First-principles data

Compound & Space group & Theory & Interstitial electron count per f.u. \\
\hline
hexagonal OSc$_{3}$Zn & P6$_{3}$/m & r2SCAN & 0.08 \\
Sc5Te2 & Cmcm & r2SCAN & 0.32 \\
MgZr2Al & P4/mmm & r2SCAN & 0.10 \\
tetragonal Ag$_{3}$Sr$_{5}$ & I4/mcm & r2SCAN & 0.16 \\
cubic La$_{6}$Mg$_{23}$ & Fm-3m & r2SCAN & 0.14 \\
tetragonal Pd$_{2}$Ti$_{3}$Zn & P4mm & r2SCAN & 0.19 \\
rhombohedral Ba$_{2}$Ni$_{2}$Rh & R-3m & r²SCAN+rVV10 & 0.10 \\
cubic CoLa$_{4}$Zn & F-43m & r2SCAN & 0.07 \\